First-principles data

* melt-quenched amorphous InGaZnO4 (quench rate 3 K/ps), Ga atom (bonded to 4 O at 1.82 to 1.90 Å), quenched, defect-free, sample ID 5: LAK on r2SCAN geometries (remark: such values missed their lab check; a learned potential made the glass) nuclear quadrupole coupling constant C_Q of ⁷¹Ga 18.5 MHz